Computed values

- hydroxylated (001) face of anatase-phase TiO2 bearing 4.7 terminal OH groups per square nanometer, surface O atom (bonded to Ti; accepting 2 H bonds from O; 0.2 Å below the adsorbate-free surface's top heavy atom) beside reacted 1,3-dimethylimidazol-2-ylidene (turned into C5H9N2 (with H from the slab, with no bond to the surface)), at a coverage of 0.78/nm²: PBEsol ΔSCF on r2SCAN+rVV10 geometries (remark: the real surface's full reconstruction is left out; other products may be lower) BE(O 1s) relative to E_vac of the surface prior to adsorption (single-line experimental calibration) 535.21 eV, E_B(O 1s) − E_B(substrate O 1s) -0.48 eV
- amorphous HfO2 with 6.7 OH per nm², surface O atom (bonded to 2 Hf, and to Ga of the adsorbate; 1.7 Å below the adsorbate-free surface's top heavy atom) beside intact adsorbed GaCl3, coverage 0.84 per nm²: r2SCAN ΔSCF on r2SCAN+rVV10 geometries (remark: its lab check passed, but had no case like this; one small patch, and a learned potential made the glass; a bond of the surface opens) BE(O 1s) relative to E_vac of the surface prior to adsorption (single-line experimental calibration) 535.21 eV, E_B(O 1s) − E_B(substrate O 1s) 0.86 eV, initial-state term of ΔE_B(O 1s) relative to the substrate line 0.67 eV, O 1s XPS shift due to final-state effects, measured from the substrate's own peak 0.19 eV